Computed values

| compound | symmetry | case | method | remark | result |
|---|---|---|---|---|---|
| romarchite (SnO) | - | defect pair of Sn-site K and the H interstitial (K$_\text{Sn}$–H$_\text{i}$), charge 0, atom: O with 3 Sn at 2.14 to 2.16 Å and 1 K at 2.60 Å, 2.6 Å from the defect | HSE06 ΔSCF on r2SCAN geometries | such values missed their lab check | O 1s core-level binding energy shift from the defect-free crystal -0.39 eV |
| amorphous indium zinc oxide with an atomic In:Zn ratio of 1:1 | - | O atom (neighbours In at 2.10 Å (which has 6 O), In at 2.14 Å (5 O), In at 2.15 Å (6 O); 2.86 Å from the defect) at interstitial H (charge -1; as H on metal; nearest metals Zn at 1.6 Å, In at 1.9 Å, Zn at 2.2 Å, In at 3.2 Å and In at 3.2 Å) | LAK ΔSCF on r2SCAN geometries | not checked against measurements; a learned potential made the glass; usually not the lowest form at this charge; without the cell's charged background, about 0.2 eV higher per unit of positive charge | O 1s chemical shift in binding energy, referenced to the average of all O sites in the defect-free film -0.34 eV |
| bare Ru(0001) | - | O atom (bonded to C and Hf) of intact adsorbed Hf(OiPr)4, coverage 0.63 per nm² | r2SCAN ΔSCF on r2SCAN+rVV10 geometries | not checked against measurements | core-level O 1s binding-energy shift (relative to O bonded to C and Hf in gaseous Hf(OiPr)4, after adding the adsorbate-free surface's work function) -0.42 eV; initial-state part of the O 1s shift (relative to O bonded to C and Hf in gaseous Hf(OiPr)4, after adding the adsorbate-free surface's work function) 1.31 eV; final-state (screening) part of the O 1s shift (relative to O bonded to C and Hf in gaseous Hf(OiPr)4, after adding the adsorbate-free surface's work function) -1.73 eV |
| hexagonal La2O3 | P-3m1 | N on O's site next to Si on La's site, charge -2, on the O site with 6 La at 2.73 Å, atom: O with 1 Si at 1.76 Å and 3 La at 2.51 to 2.71 Å, 1.8 Å from the defect | HSE06 ΔSCF on r2SCAN geometries | such values missed their lab check | ΔE$_B$(O 1s) relative to the same site in the perfect lattice 0.25 eV; ΔE$_B$(O 1s) relative to the perfect-crystal O site average 0.38 eV |
| HfO$_2$/SiO$_2$/(001) Si heterostructure | - | O atom (bonded to 3 Hf at 1.98 to 2.20 Å; 2.8 Å from the defect's centre; 4.6 Å into the amorphous HfO2 from the SiO2/HfO2 interface nearest the channel's upper face) at an O vacancy (charge 0; 3.5 Å into the amorphous HfO2 from the SiO2/HfO2 interface nearest the channel's upper face) in a stack | HSE06 ΔSCF | atoms' shifts narrowly missed their lab check; one small model of the interface; includes this model's interface dipole | ΔBE of O 1s (reference: mean line inside the a-SiO$_2$ on top of the channel, defect absent) -2.00 eV |
| bare Cu(100) surface | - | O atom (in C6H5CoO; bonded to C, and to Cu of the surface) of the adsorbed product of the step CoCp(CO)2 → Co(C5H5)(CO)* + CO*, coverage 0.99 per nm² | r2SCAN ΔSCF on r2SCAN+rVV10 geometries | not checked against measurements; the product may have lower forms | ΔE$_B$(O 1s) + Φ(adsorbate-free surface), relative to gaseous (C5H5)Co(CO)2, O bonded to C -2.98 eV; initial-state part of the O 1s shift (relative to O bonded to C in gaseous CoCp(CO)2, after adding the adsorbate-free surface's work function) 0.05 eV; final-state (screening) part of the O 1s shift (relative to O bonded to C in gaseous CoCp(CO)2, after adding the adsorbate-free surface's work function) -3.03 eV |
| amorphous indium gallium oxide with an atomic In:Ga ratio of 1:1 | - | O atom (neighbours Ga at 1.92 Å (which has 4 O), In at 2.15 Å (5 O), In at 2.25 Å (6 O), In at 2.34 Å (6 O); 3.96 Å from the defect) at an O vacancy (charge +2; the missing O was bonded to 1 In and 2 Ga; nearest metals Ga at 2.1 Å, In at 2.3 Å, Ga at 2.4 Å, Ga at 3.0 Å and In at 3.5 Å) | r2SCAN ΔSCF | not checked against measurements; a learned potential made the glass; without the cell's charged background, about 0.2 eV higher per unit of positive charge | O 1s chemical shift in binding energy, referenced to the average of all O sites in the defect-free film 0.19 eV |
| SiO$_2$/Si$_{0.75}$Ge$_{0.25}$(110) system with the in-plane lattice parameter fixed to that of Si | - | O atom (bonded to 2 Si at 1.60 to 1.67 Å with an angle of 140°; 3.3 Å from the defect's centre; 0.4 Å into the amorphous SiO2 from the interface) at a Si dangling bond (backed by three Si, a centre of the Pb family) (charge -1; 0.6 Å into the Si0.75Ge0.25 from the interface) in a stack | HSE06 ΔSCF | atoms' shifts narrowly missed their lab check; one small model of the interface | change in the same atom's O 1s binding energy on introducing the defect -0.56 eV |
| amorphous indium zinc oxide with an atomic In:Zn ratio of 1:5 | - | O atom (neighbours Zn at 1.90 Å (which has 3 O), Zn at 1.94 Å (4 O), Zn at 1.98 Å (4 O), Zn at 2.03 Å (4 O); 3.02 Å from the defect) at an O vacancy (charge 0; the missing O was bonded to 1 In and 3 Zn; nearest metals In at 2.1 Å, Zn at 2.2 Å, Zn at 2.5 Å, Zn at 2.7 Å and Zn at 3.1 Å) | r2SCAN ΔSCF | not checked against measurements; a learned potential made the glass; it may ionize in a larger cell | O 1s chemical shift in binding energy, referenced to the average of all O sites in the defect-free film 0.42 eV |
| amorphous indium zinc oxide with an atomic In:Zn ratio of 5:1 | - | O atom (neighbours Zn at 1.99 Å (which has 4 O), In at 2.10 Å (5 O), In at 2.20 Å (5 O), In at 2.38 Å (5 O); 3.97 Å from the defect) at an O vacancy (charge +2; the missing O was bonded to 4 In; nearest metals In at 2.2 Å, In at 2.2 Å, In at 2.4 Å, In at 2.4 Å and In at 3.0 Å) | HSE06 ΔSCF on r2SCAN geometries | not checked against measurements; a learned potential made the glass; without the cell's charged background, about 0.2 eV higher per unit of positive charge | O 1s chemical shift in binding energy, referenced to the average of all O sites in the defect-free film 0.70 eV |
| amorphous HfO2 on amorphous Al2O3 | - | O atom (bonded to 3 Hf at 2.03 to 2.12 Å; 2.8 Å from the defect's centre; 5.8 Å into the amorphous HfO2 from the other interface) at interstitial H (charge -1; 4.2 Å into the amorphous HfO2 from the interface) in a stack | r2SCAN ΔSCF on HSE06 geometries | atoms' shifts narrowly missed their lab check; one small model of the interface; includes a wider rearrangement of the stack | change in the same atom's O 1s binding energy on introducing the defect -0.12 eV |
| amorphous In-Ga-Zn oxide (In:Ga:Zn = 4:1:1) | - | O atom (neighbours In at 2.13 Å (which has 6 O), In at 2.27 Å (6 O), In at 2.28 Å (6 O), In at 2.35 Å (6 O)), defect-free, quenched sample 5 | LAK ΔSCF on r2SCAN geometries | not checked against measurements; a learned potential made the glass | O 1s chemical shift in binding energy, referenced to the average of all O sites in the defect-free film 0.01 eV |